DFT (r2SCAN) gives SrCu2In5 in C2/m a formation energy of -0.26 eV/atom.

hybrid DFT (HSE06) gives MgPb2SnTe4 in P2/m a formation energy of -0.53 eV/atom.

r2SCAN+D3(BJ)-ATM+SOC predicts that In2Al2GaP4As in Imm2 has a formation energy of -0.52 eV/atom.

LAK gives Ca3InO in Pm-3m a formation energy of -1.55 eV/atom.

AM05 gives MgLaNi2Bi2 in P-3m1 a formation energy of -0.39 eV/atom.

DFT (LDA) predicts that WInO4 in C2/m (remark: doubtful: it includes the strain energy of another functional's geometry) has a formation energy of -2.21 eV/atom.

r2SCAN+rVV10+SOC predicts that LaH2I in P-3m1 has a formation energy of -1.22 eV/atom.

rVV10 predicts that SnGe3S3Te in Pm has a formation energy of -0.33 eV/atom.

PET-OMat-S (machine-learned potential) gives TaNb in P21/m a formation energy of 0.00 eV/atom.

hybrid DFT (HSE06) predicts that W3NbSi2C6 in P3m1 has a formation energy of 0.37 eV/atom.

hybrid DFT (HSE06) predicts that MnCdZnO3 in P-3m1 (remark: not the ground state) has a formation energy of -1.41 eV/atom.

DFT (LDA) gives chalcopyrite magnesium germanium phosphide a formation energy of -0.29 eV/atom.

DFT (LDA) predicts that InGa3N2As2 in P3m1 (remark: doubtful: it includes the strain energy of another functional's geometry) has a formation energy of -0.07 eV/atom.

BEEF-vdW predicts that La2TeS in P63/mmc has a formation energy of -1.89 eV/atom.

DFT (r2SCAN) predicts that KCdSbBrCl5 in P1 has a formation energy of -1.38 eV/atom.

PET-OMat-S (machine-learned potential) predicts that CoPdSn2 in P-3m1 has a formation energy of -0.28 eV/atom.